Computed values

crystal	space group	system	method	remark	highest Γ-point phonon frequency [cm^-1]
InAlPAs	Pmm2	-0.75% uniaxial strain along [001]	DFT-HSE06	without LO-TO splitting	416
AuCa2Co3	R-3m	under biaxial strain of +2% in the (10-10) plane, other dimensions fixed	DFT-PBEsol	without LO-TO splitting	235
NbNi3	Pm-3m	-	optPBE-vdW	without LO-TO splitting	228
BeCdSn2SbAs3	Cm	-	SG4	without LO-TO splitting	507